Formula  Case  Method  Remark  Result
gaseous SiH3(OPh)  name: (phenoxy)silane  ωB97M-V//ωB97X-D3(BJ)  not checked against measurements; the ion is at best metastable  electron affinity (adiabatic) -0.76 eV; anion vertical electron detachment energy (VEDE) 1.29 eV
gaseous SiEtF3  name: ethyltrifluorosilane  ωB97M-V//ωB97X-D3(BJ)  the ion is at best metastable; a dipole-bound anion wouldn't show in this basis  electron affinity (adiabatic) -0.93 eV
gaseous CF3OCCF2  -  ωB97M-V//ωB97X-D3(BJ)  not checked against measurements  electron affinity (adiabatic) 2.84 eV
gaseous ZnH(OH)  name: hydrido(hydroxo)zinc  ωB97M-V//ωB97X-D3(BJ)  not checked against measurements; the ion is at best metastable  electron affinity (adiabatic) -0.20 eV; anion vertical electron detachment energy (VEDE) 0.50 eV
gaseous Mo(NtBu)2(NH2)2  name: diamidobis(tert-butylimido)molybdenum  B2GP-PLYP-D3(BJ)//ωB97X-D3(BJ)  not checked against measurements  electron affinity (adiabatic) 0.02 eV; anion vertical electron detachment energy (VEDE) 1.22 eV
gaseous In(C5Me5)Me  name: methyl(pentamethylcyclopentadienyl)indium  PBE0-D3(BJ)//ωB97X-D3(BJ)  not checked against measurements; a structure keeps a stray imaginary mode  adiabatic electron affinity (anion optimises to a rearranged structure) 1.57 eV; vertical detachment energy of the rearranged anion 2.17 eV
gaseous MnS  name: manganese monosulfide  r2SCAN-D4//ωB97X-D3(BJ)  not checked against measurements; a ground state's spin is unsure  electron affinity (adiabatic) 1.71 eV; anion vertical electron detachment energy (VEDE) 1.83 eV
gaseous VO(OMe)2  name: dimethoxooxovanadium  CCSD(T)//ωB97X-D3(BJ)  not checked against measurements  electron affinity (adiabatic) 0.97 eV